Computed values

* Ru4Rh2CoCuAl8 in Cmmm, No. 65: PBEsol density of states within about 0.4 eV of the Fermi energy 0.385 states/eV per atom
* CeNO4 in Cmcm, No. 63, uniaxial [100] strain of -1.5%: PBE (remark: doubtful) density of states within about 0.4 eV of the Fermi energy 0.761 states/eV per atom, spin polarization near E_F 83.24 %
* YAu4Al8 in I4/mmm: PBE density of states within about 0.4 eV of the Fermi energy 0.348 states/eV per atom
* Al3B3N5Sb in P3m1: SCAN (remark: doubtful: the cells may differ in a second way, such as a distortion that only some of them made, so their differences needn't come from the stated change) density of states within about 0.4 eV of the Fermi energy 0.130 states/eV per atom
* CaNi2Se4 in Fd-3m, No. 227: PBE density of states within about 0.4 eV of the Fermi energy 0.720 states/eV per atom, spin polarization near E_F 31.14 %, maximum local spin moment 0.531 μB
* FeGa4 in Im-3m, No. 229: LDA (remark: doubtful) density of states within about 0.4 eV of the Fermi energy 0.800 states/eV per atom
* CoNi7Si4 in P-3m1, No. 164, P = 10 GPa: PBE density of states within about 0.4 eV of the Fermi energy 0.547 states/eV per atom
* MgCo6Ge6 in P6/mmm, No. 191, (10-10) biaxial strain, ε = +1%: PBEsol density of states within about 0.4 eV of the Fermi energy 0.597 states/eV per atom, strain energy E_s 3.122 meV per atom, mean in-plane stress (negative in compression) 3.782 GPa
* TiNb3Co8 in P-4m2, No. 115, under biaxial strain of -1.5% in the (001) plane, other dimensions fixed: PBE density of states within about 0.4 eV of the Fermi energy 1.486 states/eV per atom, spin polarization near E_F -8.59 %, maximum local spin moment 0.355 μB, strain energy E_s 9.437 meV per atom, mean in-plane stress (negative in compression) -8.224 GPa
* WNb2Mo3Co7 in R3m, +1.5% biaxial strain in the (11-20) plane: PBEsol density of states within about 0.4 eV of the Fermi energy 1.212 states/eV per atom, spin polarization near E_F -6.48 %, maximum local spin moment 1.018 μB, strain energy E_s 9.207 meV per atom, mean in-plane stress (negative in compression) 7.561 GPa
* VSnSe4 in P2/m, No. 10, uniaxial [010] strain of -1.5%: rVV10 density of states within about 0.4 eV of the Fermi energy 0.580 states/eV per atom, maximum local spin moment 0.944 μB, σ (uniaxial, tension positive) -0.875 GPa
* Co4GeSi3 in P2_1, No. 4, uniaxially strained by +3.6% along [010], zero transverse strain: LDA density of states within about 0.4 eV of the Fermi energy 0.598 states/eV per atom